DFT results

Si(111), with one H on each top Si atom, etch step (*Si)3SiH + OH(g) → (*Si)3Si• + H2O(g) (OH• taking H), 1.15 nm² cell | HSE06-D3(BJ)//r²SCAN+rVV10 (remark: this method missed its lab check on barriers; a lower path may exist; no saddle was found; semilocal DFT tends to lower or remove radicals' barriers) | ΔE_overall (maximum of later-state minus earlier-state energy, incl. desorption) 0.15 eV
Sb_6 cluster on the clean MgO(100) surface, most stable cluster geometry obtained, surface reaction not included | rev-vdW-DF2 (remark: the same calculation in r2SCAN+rVV10 missed its lab check) | energy gain per atom on clustering of isolated adatoms (positive if clustering is favorable) 1.82 eV | binding energy per atom relative to free atoms (positive = bound) 2.52 eV | E_4 + E_2 − E_N (adsorbed clusters, N the total number of atoms) 0.99 eV | E_3 + E_3 − E_N (adsorbed clusters, N the total number of atoms) 1.76 eV
rearranged form of amorphous Si3N4 with F and NH, one impact of a neutral 25 eV Br atom, incident along the normal, aimed at a point 0.1 Å from the highest Si atom, on a line that passes 0.69 Å from F 0.6 Å above the top and 0.10 Å from Si 0.8 Å below the top, slab at 0 K | r²SCAN+rVV10 on r²SCAN geometries (remark: not checked against measurements; one trajectory, not a mean; a learned potential made the glass) | residual energy change of the relaxed slab with the Br and everything it emitted, at rest, versus the pristine slab and the isolated projectile 4.04 eV
chlorine-covered α-cristobalite SiO2(101) at 4.9 Cl atoms/nm², etch step (*O)3SiCl + HF(g) + H2O(g) → (*O)2SiClF + *OH + H2O(g) (HF breaking the Si-O back bond, with H2O as the proton's relay), lateral cell size: 1.63 nm² | r²SCAN+rVV10 | interatomic distance between the newly bonded Si and F atoms in the product 1.59 Å | interatomic distance between the newly bonded O and H atoms in the product 0.96 Å
wurtzite GaN [P63mc], Sn on Ga's site next to a vacancy of Ga, charge +1, spin 3/2, about Cs symmetry, nucleus: Sn with 4 N at 1.99 to 2.08 Å, part of the defect, 4.67 Å from the atom with the most spin | HSE06 hybrid DFT (remark: the ground state is unsure; the isotropic part lacks core polarization) | tin-119 hyperfine tensor eigenvalue with the smallest absolute value 14.9 MHz | intermediate-magnitude principal value of the ¹¹⁹Sn hyperfine tensor 16.0 MHz | largest-magnitude ¹¹⁹Sn A-tensor principal component 17.4 MHz
monoclinic HfO2 [P21/c], Sr on Hf's site next to a vacancy of O, on the O site with 3 Hf neighbours at a mean 2.08 Å, net spin 0 μB at charge 0 and 1 μB at charge -1 | DD-r²SCAN (remark: such barriers missed their lab check, and real ones can be far lower) | electron capture barrier from Marcus theory (initial charge state 0) 0.03 eV
amorphous In-Ga-Zn oxide (In:Ga:Zn = 5:1:6), Zn atom (bonded to 5 O; 2.40 Å from the defect) at an O vacancy (charge +2; the missing O was bonded to 2 In and 2 Zn; nearest metals Zn at 2.1 Å, In at 2.2 Å, In at 2.3 Å, Zn at 2.4 Å and Zn at 3.2 Å) | r2SCAN meta-GGA (remark: not checked against measurements; a learned potential made the glass; without the cell's charged background, about 0.2 eV higher per unit of positive charge; with the core hole its sign may differ) | initial-state chemical shift of the Zn 1s binding energy from its mean in the defect-free film 0.27 eV | initial-state Zn 1s core-level shift (CLS) from the same atom's binding energy in the pristine structure 0.13 eV
Ge(100)-(2×1), with one H on each dimer atom, etch step (*Ge)2(*GeH)GeCl + HCl(g) → (*Ge)2GeCl2 + *GeH2 (HCl breaking the Ge-Ge dimer bond), 1.28 nm² cell | r²SCAN+rVV10 | Ge-Cl distance at the transition state (a bond that the reaction forms) 3.23 Å | Ge-H distance at the transition state (a bond that the reaction forms) 1.79 Å | scissile Cl–H bond length in the transition structure 1.92 Å | TS bond distance of the Ge–Ge bond cleaved in the reaction 3.12 Å | TS imag. freq. (lower limit) 686 1/cm
CHCHCCHO adsorbed on Ir(100) | rev-vdW-DF2 | net QTAIM charge on the adsorbate -0.79 e | work function change upon adsorption at one adsorbate per 1.19 nm² -0.67 eV | maximum harmonic vibrational wavenumber of the adsorbate 3020 1/cm
conversion of one adsorbed N2H4 to 2 adsorbed NH2 species on the molybdenum (321) surface precovered by (CH3)3CN at an areal density of 3.0 per nm², periodic surface cell of 1.67 square nanometres | harmonic transition-state theory on optB88-vdW//rev-vdW-DF2 (remark: the same calculation in rev-vdW-DF2 missed its lab check on clean surfaces' barriers; the layer has a lower arrangement that the search missed; the layer rearranges into a higher form than its reference, and a lower one may exist; the search may have missed a lower arrangement of the layer; any barrier to entering the layer is left out) | log10 of the unblocked reaction probability per gas-surface encounter at 300 °C (no blocking by the layer) 0.0
hydroxylated monoclinic ZrO2(001) surface bearing 7.5 bridging OH per nm², reaction O-H* + ZnEt2 → O-ZnEt* + C2H6 (first ligand exchange), computational cell spanning 1.07 nm^2 | r²SCAN+rVV10 | slab HOMO energy vs. vacuum before reaction -7.10 eV | position of the initial slab's lowest empty electronic state relative to E_vac -2.70 eV | out-of-plane dipole moment change per cell from the starting surface to the transition state (outward positive) 0.04 e Å
O vacancy near the interface of nitrided SiO2 on 4H-SiC(11-20), at a depth of 2.0 Å in amorphous SiO2 from interface 1, 2-fold coordinated by Si | HISS (remark: one site in one model; shallow levels aren't counted) | stable charge state at the VBM of 4H-SiC 2 e | equilibrium defect charge with E_F aligned to the bottom of the conduction band of 4H-SiC 0.00 e